HfN4Si2 (Cc, No. 9) by HSE06@PBE -> calculated band-gap energy 3.1 eV